Computed values

free pair of neutral helium and sulfur atoms, collision: head-on, energy: CM frame, electronic state: lowest found by scalar-relativistic LDA (remark: not checked against measurements) → minimum interatomic separation R_min in a collision at 1 eV 1.579 Å, minimum interatomic separation R_min in a collision at 3 eV 1.130 Å, minimum interatomic separation R_min in a collision at 10 eV 0.912 Å, minimum interatomic separation R_min in a collision at 30 eV 0.724 Å, minimum interatomic separation R_min in a collision at 100 eV 0.521 Å, minimum interatomic separation R_min in a collision at 300 eV 0.3382 Å